Calculations on Ti₄NbC₃N₂ (R3m) (spin-orbit: if heavy) with linear response in r²SCAN yield an electron-phonon coupling strength of 0.63.
With linear response in r²SCAN, we obtain for Mo3S4 (R-3) an electron-phonon coupling strength of 1.32.
Calculations on Ti₇N₆ (R3̄) with linear response in r²SCAN yield an electron-phonon coupling strength of 0.40.
With linear response in r²SCAN, we obtain for B₅CN₄ (Immm) (spin-orbit: if heavy) an electron-phonon coupling strength of 0.21.